* CaCu<sub>2</sub>O<sub>3</sub> (Pmmn): r2SCAN reflectivity R(λ = 589 nm) 12.49 %, refractive index at 589 nm 1.410, extinction coefficient κ (λ = 589 nm) 0.798, refractive index at 193 nm 1.698, extinction coefficient κ (λ = 193 nm) 1.122